Calculated properties

We ran r²SCAN+rVV10 on Fm-3m Rh2P(100) on R-3m Ba3Nb2O8(01-12), fit 2 and found that its minimum atom–atom distance between film and substrate is 2.13 Å and its interfacial dipole is 1.58 eV.